Calculated properties

- the fcc Cu(111) / 15 atomic planes of Ta-terminated rock-salt TaN(111) / fcc Cu(111) junction, listed from the bottom up, matched at 13:9:13 surface cells, strained by up to 1.5%, each crystal's close-packed rows turned from the last one's by 14° then 14°, the two leads twinned: PBEsol + Landauer transport (remark: the same calculation in r2SCAN missed its lab check on sharp joins of pure metals; an idealized interface) specific resistance (resistance × area) 3.67 fΩ m², average reflection probability R 80.3 %, Landauer conductance per unit area 0.2187 ×10¹⁵ S/m²
- gaseous V(SH)4, name: tetrakis(sulfanyl)vanadium: ωB97X-D3(BJ) r(V-S) (center to ligand) 2.199 Å, narrowest S–V–S angle 108 °, widest angle at vanadium between two V–S bonds 112 °
- gas-phase dissociative electron attachment e⁻ + Ru(Me-amd)(CO) → Ru(CO) + Me-amd⁻, Me-amd: N,N'-dimethylacetamidinato: B2GP-PLYP-D3(BJ)//ωB97X-D3(BJ) (remark: not checked against measurements) thermodynamic threshold energy at 0 K 1.85 eV
- water-induced Si–C bond rupture in a low-κ organosilicate modeled as a SiF₃-CH₃ cluster in aqueous solution, associative mechanism, in pure water, 2 extra water molecules treated explicitly: ωB97M-V/SMD//B3LYP-D4 (remark: this method missed its lab check; the change with temperature is unreliable) ΔG‡ at 80 °C (maximum rise in G from the reactants or any prior minimum) 168.0 kJ/mol, per-bond log10 TST rate (rate in s⁻¹) in water alone at T = 80 °C -12.0, ΔG‡ at 160 °C (maximum rise in G from the reactants or any prior minimum) 183.1 kJ/mol, per-bond log10 TST rate (rate in s⁻¹) in water alone at T = 160 °C -9.1
- a-InGaO (In:Ga = 1:1), O atom (of a hydroxyl; neighbours In at 2.23 Å (which has 5 O), In at 2.27 Å (6 O), In at 2.43 Å (6 O); H at 0.980 Å; 0.98 Å from the defect) at an O vacancy holding two H (charge +2; as one H on metal and a hydroxyl; the missing O was bonded to 2 In and 1 Ga; nearest metals Ga at 1.9 Å, In at 2.3 Å, In at 2.3 Å, Ga at 3.6 Å and In at 3.7 Å): DFT (r2SCAN) (remark: not checked against measurements; a learned potential made the glass; without the cell's charged background, about 0.2 eV higher per unit of positive charge; with the core hole its sign may differ) initial-state O 1s core-level shift (CLS) from the mean O binding energy in the defect-free film 1.03 eV, O 1s binding energy shift without final-state effects, relative to the same atom in the absence of the defect 1.50 eV
- a (110) superlattice of rutile TiO2 and SiO2, 1 and 3 cation planes in turn, stress-free, space group Pmm2: r2SCAN+rVV10 (remark: not checked against measurements) average Ti–ligand bond length 1.867 Å, length of the shortest bond to any titanium atom 1.818 Å, effective coordination number (ECN) of titanium 5.6, maximum Ti displacement from the ideal position 0.17 Å, average Si–ligand bond length 1.802 Å, length of the shortest bond to any silicon atom 1.774 Å
- InGaZnO₄ (amorphous), O atom (bonded to 3 Ga; 3.94 Å from the defect) at an O vacancy (charge +2; the missing O was bonded to 3 In and 1 Ga; nearest metals In at 2.2 Å, Ga at 2.2 Å, In at 2.4 Å, In at 2.9 Å and Zn at 3.5 Å): DFT (r2SCAN) (remark: not checked against measurements; a learned potential made the glass; without the cell's charged background, about 0.2 eV higher per unit of positive charge; with the core hole its sign may differ) initial-state O 1s core-level shift (CLS) from the mean O binding energy in the defect-free film 0.89 eV, O 1s binding energy shift without final-state effects, relative to the same atom in the absence of the defect 0.15 eV
- HfSiO₄ (I4₁/amd, #141), Si-site vacancy (V_Si), total spin moment of 1 μB in the -3 charge state and 0 μB in the -4 charge state, with a metastable structure in the -3 charge state: DFT (r2SCAN) (remark: one charge is never the lowest (negative U); an unsure charge correction; such values missed their lab check) energy released on relaxing charge state -3 from the equilibrium geometry of charge state -4 to its own 0.68 eV, Huang–Rhys factor on the q = -3 potential energy surface, starting from the q = -4 structure 17, effective mode energy in charge state -3, one-dimensional -3/-4 configuration coordinate 27 meV, energy released on relaxing charge state -4 from the equilibrium geometry of charge state -3 to its own 0.73 eV, Huang–Rhys factor on the q = -4 potential energy surface, starting from the q = -3 structure 18, effective mode energy in charge state -4, one-dimensional -3/-4 configuration coordinate 28 meV
- zinc-blende Ge₀.₅Si₀.₅, P interstitial defect (Pᵢ), ordered approximant, net defect charge +1 e, e-ph scattering omitted: HSE06 (partly with r2SCAN force constants) + T-matrix and Boltzmann transport (remark: the same calculation in r2SCAN missed its lab check on dopants that give free carriers; from a small supercell, whose images affect the defect strongly; the real, disordered material conducts heat much less well; rough, as an atom is too loosely held to be harmonic) κph (T = 300 K, n_def = 1 × 10¹⁷ cm⁻³) 132 W/(m·K), 300 K lattice thermal conductivity at a defect density of 1E18 cm-3 130 W/(m·K), lattice heat conductivity for 1 × 10¹⁹ defects per cubic centimeter at 300 K 111 W/(m·K), κL at 300 K with 1 × 10²⁰ defects/cm³ 59.9 W/(m·K), phonon thermal conductivity at 300 K and a defect density of 1 × 10²¹ cm⁻³ 20.9 W/(m·K)
- initially bare wurtzite ZnO(10-10), after adsorbing 6.0 H per nm², reaction 1/2 H2(g) → H(surface), 1.34 nm² cell: r2SCAN+rVV10 (remark: not checked against measurements) mean energy change of the reaction on going from zero to this coverage -0.23 eV, mean differential reaction energy over the coverage step from 4.5 per nm² to this coverage -0.29 eV
- Mo substituting for Si at the coincidence interface of tetragonal MoSi2(110) with Si-terminated 3C-SiC(111), one antisite atom per 0.71 nm², matched at 4:9 surface cells, rotated by 0.1°, SiC strained by -2% and -2.3%: DFT (PBEsol) (remark: the same calculation in r2SCAN missed its lab check; an idealized interface, with no sites tried inside the SiC; includes a transfer of charge that parted faces wouldn't have) Rice–Wang change in the work of separation per antisite atom on the SiC fracture surface (negative if embrittling) 2.72 eV
- 2H-MoS2 (P63/mmc), O on S's site next to a vacancy of S, 2H polytype, at the measured lattice, charge 0, atom: O with 3 Mo at 2.04 Å, part of the defect: DFT (r2SCAN) net Bader charge on O in the ground state -1.05 e
- gas-phase electron-impact dissociative ionization ZrCl₂(NH₂) + e⁻ → Cl⁺ + ZrCl(NH₂) + 2e⁻: ωB97M-V//ωB97X-D3(BJ) (remark: not checked against measurements; a ground state's spin is unsure) thermodynamic threshold energy at 0 K 18.45 eV
- amorphous HfO₂ surface with an OH density of 6.7 nm⁻², reaction O-H* + HfCp2Cl2 → O-Hf(C5H5)Cl2* + CpH (HfCp2Cl2 = dichlorobis(cyclopentadienyl)hafnium) at a full inhibitor layer of (dimethylamino)trimethylsilane (bound by SiMe3(NMe2) + H* → SiC3H9* + C2H7N; 2.5 per nm²), less one molecule per cell,, 1.19 nm² surface unit cell, gas-phase pressure of 10 Pa: transition-state theory on ωB97M-V//r2SCAN+rVV10 (remark: not checked against measurements; from a constrained structure, not a true saddle; one patch of a glass that a learned potential made; other bonds change too; with estimated vibrations) log10 of net reaction events per site per second at 150 °C, disregarding competing reactions -18.2, log10 of net reaction events per site per second at 250 °C, disregarding competing reactions -15.0, log10 of net reaction events per site per second at 350 °C, disregarding competing reactions -12.9
- clean Si(001)-2×1, reaction H2O(g) → OH* + H* (dissociative adsorption) at neighbouring atoms of two dimers in one row (bare Si and bare Si), 2.36 nm² cell: rev-vdW-DF2//r2SCAN+rVV10 (remark: r2SCAN+rVV10 missed its lab check on barriers; the path was followed in a higher electronic state) transition-state energy relative to the adsorbed state 0.27 eV, ΔE‡ measured from the infinitely separated reactants -0.52 eV, ΔE‡_rev 1.61 eV
- wurtzite CoO(0001) with 5.7 bridging OH per nm² (a model of cobalt's native oxide), reaction C6H6N* + H2O → aniline + OH* at a full inhibitor layer of aniline (bound by aniline + OH* → C6H6N* + H2O; 3.6 per nm²), 1.40 nm² cell, gas at 10 Pa: transition-state theory on r2SCAN+rVV10 (remark: this method missed its lab check on layers' densities and losses; includes a rearrangement of the surface) log10 of net reaction events per site per second at 150 °C, disregarding competing reactions 2.9, log10 of net reaction events per site per second at 250 °C, disregarding competing reactions 3.5, log10 of net reaction events per site per second at 350 °C, disregarding competing reactions 3.9, log10 of net reaction events per site per second at 450 °C, disregarding competing reactions 4.0
- Pd₂Ga (Pnma, #62), after r2SCAN structural relaxation, unit cell with b < a < c: DFT (r2SCAN) areal ballistic conductance for transport normal to the (001) plane 0.639 ×10¹⁵ S/m², areal ballistic conductance for transport normal to the (100) plane 0.429 ×10¹⁵ S/m², areal ballistic conductance for transport normal to the (010) plane 0.609 ×10¹⁵ S/m², areal ballistic conductance for transport normal to the (110) plane 0.557 ×10¹⁵ S/m², areal ballistic conductance for transport normal to the (101) plane 0.513 ×10¹⁵ S/m², areal ballistic conductance for transport normal to the (011) plane 0.645 ×10¹⁵ S/m²
- C₂H₂ adsorbate on the (101) surface of α-cristobalite SiO₂ with a single silanol coverage of 4.9 per nm², adsorbed without dissociation, 0.61/nm²: RPBE-D3//r2SCAN+rVV10 (remark: the same calculation in r2SCAN+rVV10 missed its lab check; at best metastable, as a reacted form is lower in r2SCAN+rVV10) Ead (negative values indicate attraction to the surface) -0.30 eV
- HCOOH adsorbed on the Ni(111) surface: detailed balance with unit sticking on rev-vdW-DF2 (remark: this method missed its lab check on binding energies) log10 k_des(200 °C) in s⁻¹ 9.7, log10 k_des(300 °C) in s⁻¹ 10.8, log10 k_des(400 °C) in s⁻¹ 11.5
- monoclinic (P21/c) ZrO2 with Si on 6.25% of the cation sites, clamped to the polar phase's (001) plane at +1% biaxial strain, in its own lowest orientation, one quasi-random Zr30Si2O64 cell: r2SCAN+rVV10 (remark: not checked against measurements) average low-frequency dielectric constant at constant strain 18.6, static permittivity normal to the film at fixed strain, with its long axis in the film's plane and its twofold axis in the film's plane 21.0, average high-frequency dielectric constant ε∞ 4.75, lowest principal static dielectric constant at constant strain 16.0, middle eigenvalue of the static dielectric tensor at fixed strain 18.7, highest principal static relative permittivity at constant strain 21.1
- amorphous In-Ga-Zn-O (In:Ga:Zn = 2:1:2), O atom (bonded to 2 In and 2 Zn; 2.77 Å from the defect) at interstitial H (charge -1; as a hydroxyl; nearest metals Zn at 2.4 Å, Zn at 2.4 Å, Zn at 2.6 Å, In at 2.9 Å and In at 3.0 Å): DFT (r2SCAN) (remark: not checked against measurements; a learned potential made the glass; it may ionize in a larger cell; metals trap two of the electrons, and in HSE06 such forms are almost never as stable as charge +1; includes a lasting rearrangement of the glass; without the cell's charged background, about 0.2 eV higher per unit of positive charge; with the core hole its sign may differ) initial-state O 1s core-level shift (CLS) from the mean O binding energy in the defect-free film -0.10 eV, O 1s binding energy shift without final-state effects, relative to the same atom in the absence of the defect -0.16 eV
- Ag(C₃H₂O₄)(H₂O)₂⁻ (aq), roughly seesaw, singlet, ligand bound by 2 carboxyl O; ligand, in any protonation state: malonate: B3LYP-D4/C-PCM with no outer waters min. Ag–O bond length (ligand carboxyl O) 2.213 Å, Ag–O(ligand carboxyl) bond length (max.) 2.615 Å, shortest Ag–Ow bond distance 2.267 Å, Ag–H2O bond length (max) 2.777 Å
- gaseous Zn(SH)2, name: bis(sulfanyl)zinc: ωB97X-D3(BJ) r(Zn-S) (center to ligand) 2.156 Å, S–Zn–S angle 179 °
- Al (Fm-3m), Pd migration by the vacancy mechanism, path: the lowest for long-range travel, on Al's site, paired with a vacancy of Al: DFT (PBEsol) (remark: a rival form or path lies close; this method missed its lab check) lowest eigenvalue of the saddle-point elastic dipole tensor relative to the orientation-averaged ground state (positive for lattice expansion) -0.3 eV, intermediate principal component of the activation elastic dipole, saddle point minus orientation-averaged ground state (positive if it expands the crystal) 3.1 eV, maximum eigenvalue of the elastic dipole difference P_saddle − ⟨Pgs⟩, with ⟨ ⟩ the average over orientations (positive = expansive) 5.2 eV